First-principles data

* La₂FeRhTe₆ (space group #164): r2SCAN+rVV10 formation energy -0.8 eV/atom
* Ca₃MgTcO₆ (space group #167): DFT (r2SCAN) formation energy -2.8 eV/atom
* Bi₂GeSe₅ (space group #14): r2SCAN+rVV10 formation energy -0.3 eV/atom
* Mg₃Mo₂O₈F₂ (space group #166): r2SCAN+rVV10 formation energy -2.7 eV/atom
* MnAlZrO₅ (space group #36): r2SCAN+U formation energy -3.0 eV/atom
* Ni₂Pd₃H (space group #139): DFT (r2SCAN) formation energy 0.0 eV/atom
* GdY3RuI5 (space group P42/nnm): DFT (r2SCAN) formation energy -1.3 eV/atom
* CoMnO2(BO3) (space group P21/c): r2SCAN+U formation energy -1.8 eV/atom
* HfTi2O5 (space group Cmc21): r2SCAN+U formation energy -3.4 eV/atom
* YCu₅S₄ (space group #12): r2SCAN+rVV10 formation energy -0.8 eV/atom
* CaAl₂HfO₆ (space group #31): DFT (r2SCAN) formation energy -3.4 eV/atom
* Ti6AlSb (space group Pm-3): DFT (r2SCAN) formation energy -0.3 eV/atom
* Gd2S3-type Y2O3 (space group Pnma): r2SCANh formation energy -3.8 eV/atom; vs measured: Y2O3 (C): formation enthalpy -1905.3 kJ/mol (298 K)
* MnRh₃Sb₄ (space group #15): r2SCAN+rVV10 formation energy -0.5 eV/atom
* YSbSe (space group #129): r2SCAN+D4 formation energy -1.5 eV/atom
* Ag₂RhHfO₅ (space group #1): DFT (r2SCAN) formation energy -1.6 eV/atom
* Ti₃Fe₃GaGe₂ (space group #189): DFT (r2SCAN) formation energy -0.4 eV/atom
* HfSnO3 (space group R-3): r2SCAN+rVV10 formation energy -2.8 eV/atom
* InAlNbSe₅ (space group #5): r2SCAN+rVV10 formation energy -0.9 eV/atom
* Al2WO6 (space group Pbcn): DFT (r2SCAN) formation energy -2.9 eV/atom
* ScMgNi5 (space group R3m): DFT (r2SCAN) formation energy -0.3 eV/atom
* GeReO4 (space group P21/c): hybrid DFT (HSE06) formation energy -1.5 eV/atom
* CaP₄ (space group #14): DFT (r2SCAN) formation energy -0.6 eV/atom
* YCoMnF₇ (space group #14): r2SCAN+U formation energy -3.4 eV/atom
* Ti₄Te₅ (space group #2): r2SCAN+rVV10 formation energy -0.9 eV/atom
* V₅Mn₄C₃ (space group #139): DFT (r2SCAN) formation energy -0.4 eV/atom
* LiMoO₃ (space group #161): DFT (r2SCAN) formation energy -2.2 eV/atom
* Zn₃PtO₅ (space group #51), NSP calculation: DFT (r2SCAN) formation energy -1.3 eV/atom
* Zr₆Ti₁₂O (space group #166): DFT (r2SCAN) formation energy -0.3 eV/atom
* MgB4O7 (space group Pmn21): r2SCAN+rVV10 formation energy -2.6 eV/atom
* SrPtAs2O5 (space group Pnma): DFT (r2SCAN) formation energy -1.7 eV/atom
* NbVMn6 (space group P4/mmm): DFT (r2SCAN) formation energy 0.0 eV/atom